substrate-free HfO2 film with a thickness of 6 cation layers, cut parallel to the (001) plane of the polar Pca21 crystal, polar axis [001], (1×2) surface cell of 52 Å² with 3 × (OH⁻ adsorbed on the P+ surface, H⁺ on the P− surface) by PBEsol on r2SCAN+rVV10 geometries (remark: not checked against measurements; sensitive to the arrangement of H) => vacuum level step across the film (positive-polarization side minus negative-polarization side) 0.69 eV